Computed values

BEEF-vdW on rev-vdW-DF2 geometries gives an ordered monolayer of the thiol C11H22S (R-SH → RS* + ½ H2, R = undec-10-enyl) on bare Mo(110) (4.09 molecules per nm², 2 per cell) (remark: this kind of calculation missed its lab check; such changes were mostly too negative) a WF shift vs. uncoated substrate of -1.53 eV.